| Crystal | Symmetry | System | Method | Remark | Result |
|---|---|---|---|---|---|
| PtCoSi2 | Pmn21 | - | PBEsol | - | density of states N(E) averaged over approximately EF ± 0.2 eV 0.202 states/eV per atom |
| Ti2VTa2C5 | R-3m | +0.75% (0001) biaxial strain | PBE | doubtful: the k-mesh, or the interpolation on it, may be too coarse | density of states N(E) averaged over approximately EF ± 0.2 eV 0.356 states/eV per atom |
| WTaSe3Te | P3m1 | -2.4% uniaxial strain along [11-20], other dimensions held | LDA | - | density of states N(E) averaged over approximately EF ± 0.2 eV 0.709 states/eV per atom; strain energy per atom 5.643 meV atom⁻¹; uniaxial stress (tension positive) -2.924 GPa |
| MoNbN | P3m1 | on the lattice of TaNbN | r2SCAN+D3(BJ)-ATM+SOC | - | density of states N(E) averaged over approximately EF ± 0.2 eV 0.653 states/eV per atom; average band velocity magnitude at EF 5.372 10⁵ m/s |
| Mn2NiS2Se | P3m1 | +2% biaxial strain in the (11-20) plane | PBE | - | density of states N(E) averaged over approximately EF ± 0.2 eV 0.497 states/eV per atom; spin polarization around the Fermi energy 26.29 %; maximum site-projected spin moment 3.900 μB |
| TiNbCuAl5 | P4/mmm | +1% (001) biaxial strain | r2SCAN | - | density of states N(E) averaged over approximately EF ± 0.2 eV 0.722 states/eV per atom; strain energy per atom 2.587 meV atom⁻¹; avg. in-plane stress (+ = tension) 2.705 GPa |
| WMo2 | C2/m | -1% (001) biaxial strain | RPBE | - | density of states N(E) averaged over approximately EF ± 0.2 eV 0.532 states/eV per atom |
| rock-salt SiC | Fm-3m | - | PBE | - | density of states N(E) averaged over approximately EF ± 0.2 eV 0.155 states/eV per atom; average band velocity magnitude at EF 4.992 10⁵ m/s; structural energy difference relative to the P63mc form 746.0 meV atom⁻¹ |
| ordered Cd0.5Zn0.5SnO2 | Pmm2 | at p = 6 GPa | r2SCAN+D3(BJ) | - | density of states N(E) averaged over approximately EF ± 0.2 eV 0.103 states/eV per atom |
| MnFe2Ni2 | P4/mmm | ε_[001] = -0.75%, uniaxial | PBE | doubtful | density of states N(E) averaged over approximately EF ± 0.2 eV 1.028 states/eV per atom; spin polarization around the Fermi energy 11.68 %; maximum site-projected spin moment 2.628 μB; strain energy per atom 0.373 meV atom⁻¹; uniaxial stress (tension positive) -1.288 GPa |
| PtSi | Fm-3m | - | PW91 | - | density of states N(E) averaged over approximately EF ± 0.2 eV 0.435 states/eV per atom; average band velocity magnitude at EF 9.179 10⁵ m/s |
| Zr2TiSSe5 | Cm | - | LDA | - | density of states N(E) averaged over approximately EF ± 0.2 eV 0.127 states/eV per atom |